DFT results

Sc2InN3 (P-3m1), +1% biaxial strain in the (10-10) plane | r2SCAN | directional harmonic mean hole mass ⟨1/mh*⟩⁻¹ 0.438 mₑ | E_strained − E_unstrained 3.207 meV/atom | mean in-plane stress (negative in compression) 4.259 GPa
AuInO6P2 (#5) | PBE+D3(BJ) (remark: doubtful) | directional harmonic mean hole mass ⟨1/mh*⟩⁻¹ 1.651 mₑ
Al3As6BGa2 (#156), sheared by +1.5% between the [11-20] and [1-100] axes | PBE | E_strained − E_unstrained 0.472 meV/atom | shearing stress 0.518 GPa
tantalum niobium nitride Ta2NbN3 (#155), -1.6% isotropic strain within the (10-10) plane | r2SCAN | E_strained − E_unstrained 14.31 meV/atom | mean in-plane stress (negative in compression) -13.42 GPa
YLuAl2O6 (I-42m) | MACE-MPA-0 (machine-learned potential) (remark: without LO-TO splitting) | maximum zone-center phonon frequency (no LO-TO splitting) 788 cm-1
scandium copper gallium oxide ScCu2GaO4 (#164) | MACE-MPA-0 (machine-learned potential) | average volume per atom 12.4 Å3/atom
β-Mn2O7V2, +2% isotropic strain within the (100) plane | PET-OMat-S (machine-learned potential) | E_strained − E_unstrained 3.467 meV/atom | mean in-plane stress (negative in compression) 2.157 GPa
B1 ClLi, P = 12 GPa | r2SCAN | electron effective mass 0.39 mₑ
rubidium lithium indium chloride Rb2LiInCl6 (#123), keeping the Cs2LiInCl6 lattice | HSE06@PBE | calculated lowest direct bandgap 2.773 eV
rock-salt CaS | GW (G₀W₀@PBE) | calculated band-gap energy 4.19 eV [lab value: band gap 4.4 eV (indirect)]
zinc-blende GaSb | r2SCAN | compression modulus 52 GPa [lab value: bulk modulus 56.3 GPa (zincblende)]
intermetallic MnFePtNi9 (#38), uniaxially strained by +4.5% along [100] | PBEsol (remark: doubtful) | uniaxial stress (tension positive) 7.738 GPa
sodium bismuth oxide NaBiO2 (#15) | AM05 (remark: without LO-TO splitting) | maximum zone-center phonon frequency (no LO-TO splitting) 368 cm-1
intermetallic LiMgPt4 (#174), +1.2% isotropic strain within the (0001) plane | PBE | average volume per atom 15.5 Å3/atom
lonsdaleite Ge, sheared by +3.6% between the [11-20] and [0001] axes | PBE | frequency of the lowest Γ-point optical mode (negative values denote imaginary frequencies) 51.82 cm-1
Mo3S7SeW (#156) | PBE+D3(BJ) | length of lattice vector a 3.165 angstrom | cell length c 24.34 angstrom | ρ 6.098 g cm⁻³ | mean nearest-neighbor separation 2.412 angstrom